copper aluminum telluride (CuAlTe₂) [No. 26] by r2SCAN -> electronic contribution to the dielectric constant from r2SCAN 8.33
Mg₅Ga₆O₁₄ [No. 2] by r2SCAN -> electronic contribution to the dielectric constant from r2SCAN 3.47
HfOSe [No. 198] by r2SCAN -> electronic contribution to the dielectric constant from r2SCAN 7.59
weissbergite (thallium antimony disulfide) [No. 2] by r2SCAN -> electronic contribution to the dielectric constant from r2SCAN 8.39; vs experimental value: electronic permittivity = 10.732 (300 K, refractive index dispersion)
RaSiO₃ [No. 19] by r2SCAN -> electronic contribution to the dielectric constant from r2SCAN 2.86
Hg4Ga2Te6IBr [Cm] by r2SCAN -> electronic contribution to the dielectric constant from r2SCAN 8.92
Cd8Te7Se [F-43m] by r2SCAN -> electronic contribution to the dielectric constant from r2SCAN 7.43
CsKMgCl₄ [No. 62] by r2SCAN -> electronic contribution to the dielectric constant from r2SCAN 2.08
InAl₂Sb₃ [No. 44] by r2SCAN -> electronic contribution to the dielectric constant from r2SCAN 11.29
KTlGa₂Te₃ [No. 12] by r2SCAN -> electronic contribution to the dielectric constant from r2SCAN 8.50
ilmenite-type sodium niobium oxide by r2SCAN -> electronic contribution to the dielectric constant from r2SCAN 3.75
tetragonal TiSnO₃ by r2SCAN -> electronic contribution to the dielectric constant from r2SCAN 6.12
TlBiTi₂O₆ [No. 160] by r2SCAN -> electronic contribution to the dielectric constant from r2SCAN 6.47
In₃AsSe₃ [No. 8] by r2SCAN -> electronic contribution to the dielectric constant from r2SCAN 7.97
Ag₂CdSiTeS₃ [No. 8] by r2SCAN -> electronic contribution to the dielectric constant from r2SCAN 6.68
CaSnTe₂ [No. 129] by r2SCAN -> electronic contribution to the dielectric constant from r2SCAN 20.58